Mn at the Σ5 (001) twist grain boundary in fcc Ir (most stable site, one solute atom per 0.74 nm²) was studied in r²SCAN, where its shortest Mn-Ir distance from the solute equals 2.76 Å, its net atomic charge of the Mn solute (Bader) equals 1.04 e, its atomic magnetic moment of the Mn solute, Hirshfeld partitioning equals 3.80 μ_B and its Voronoi cell volume of the Mn solute equals 15.9 Å3.